r2SCAN+D3(BJ) predicts that S3SeSn2 [Cm] has a unit-cell edge length a of 24.95 Å, a b lattice parameter of 3.704 Å and a c lattice constant of 6.403 Å.
PET-OMat-S (machine-learned potential) gives Ge2Pd3PtSi2 [Cmc2_1] a formation enthalpy of -0.50 eV/atom.
rVV10 gives SiTi (100) [Cmmm] (5.4 Å thick film) a WF of 4.10 eV.
PBE predicts that Mg2N4SiSn (100) [I-4] (4.7 Å thick film) has an E_vac − E_VBM of 4.24 eV.
HSE06 gives B1 CdS (001) (5.4 Å thick film) an E_vac − E_VBM of 5.84 eV. In experiments on CdS (P63mc), the ionisation energy is 7.21 eV.
PBE predicts that germanium on the silicon site in CoSi2 [I4/mmm] (+1% (001) epitaxial strain, dopant fraction 1/16) has a N(E) within ~0.4 eV of E_F of 0.358 states/eV per atom.
PBEsol predicts that a neutral Al-on-Sn antisite in AlSnN2H [P-6m2] (30-atom cell) has an average nearest-neighbor outward relaxation at the defect site of -0.101 Å and a largest displacement of a host atom of 0.106 Å.
optB88-vdW gives BiLiSeTe (100) [Pmn2_1] (8.9 Å thick film) (remark: doubtful: it includes the strain energy of another functional's geometry) a surface formation energy of 0.35 J/m².
PET-MAD-S 1.6 (machine-learned potential) predicts that the (110) surface of Ga2S3 [Imm2] (13.7 Å film) has a surface formation energy of 0.47 J/m².
PBE predicts that Mg substituting for Ag in LiAg3Cl4 [P-43m] (16.7% Mg) has a ⟨d⟩ from the doped site to its 4 NNs of 2.407 Å and a change in average atomic volume of 1.180 %.
PBEsol gives the (110) surface of zinc-blende ZnSe [F-43m] (6.1 Å film) an E_vac − E_VBM of 5.67 eV. In the lab, it shows an ionisation energy of 6.82 eV ((110) face, photothreshold).
PET-OMat-S (machine-learned potential) predicts that GeSi [R-3m] has an atomic volume of 22.0 Å^3/atom.
PBEsol predicts that antimony on the tin site (site 3 of 4) in Si2Sn [Cm] (1-in-12 replacement) has a unit-cell edge length a of 15.09 Å, a b lattice parameter of 4.135 Å, a c lattice constant of 9.724 Å, a ⟨d⟩ from the doped site to its 4 NNs of 2.661 Å and a change in average atomic volume of -0.028 %.
PBEsol gives neutral phosphorus on the tin site in NaPSn [P6_3mc] (calculated in a cell of 24 atoms) (remark: doubtful) a net magnetic moment of the simulation cell (spin only) of 0.200 μB and a maximum site-projected spin moment of 0.037 μB.
r2SCAN predicts that LuO3Y (11-20) [P3m1] (5.5 Å thick film) has a surface formation energy of 1.74 J/m².
vdW-DF-cx predicts that zinc-blende BSb (110) (9.2 Å thick film) (remark: doubtful: it includes the strain energy of another functional's geometry) has a surface formation energy of 1.46 J/m².
Tersoff (force field) predicts that the (11-20) surface of CSi3 [P3m1] (10.1 Å film) has a surface formation energy of 0.79 J/m².
PBEsol gives Mg2Te5Zn3 [Cm] a unit-cell edge length a of 7.573 Å, a b lattice parameter of 4.372 Å and a c lattice constant of 18.28 Å.
PET-MAD-S 1.6 (machine-learned potential) predicts that the (010) surface of Ca4PAsI2 [C2/m] (8.7 Å film) has a surface formation energy of 0.74 J/m².
GFN1-xTB (tight binding) predicts that simple cubic Ge has a N(E) within ~0.4 eV of E_F of 0.485 states/eV per atom.
PBE predicts that Ca2LiMg (110) [Fm-3m] (11.2 Å thick film) has a surface formation energy of 0.50 J/m².
PBE gives HfN2W (11-20) [P-6m2] (4.4 Å thick film) an avg. NN distance r_NN of 2.100 Å, an extent of the slab's atomic coordinates along the surface normal of 2.989 Å and a separation of the closest pair of atoms of 2.025 Å.
PBEsol predicts that C2HfNb (10-10) [R-3m] (5.5 Å thick film) has an avg. NN distance r_NN of 2.065 Å, an extent of the slab's atomic coordinates along the surface normal of 4.374 Å and a separation of the closest pair of atoms of 1.967 Å.
PBEsol predicts that calcium on the barium site (12-fold site) in Ba3Nb2O9Sr [P-3m1] (1-in-6 replacement) has a unit-cell edge length a of 5.877 Å, a c lattice constant of 7.692 Å, a ⟨d⟩ from the doped site to its 12 NNs of 2.882 Å and a change in average atomic volume of -1.108 %.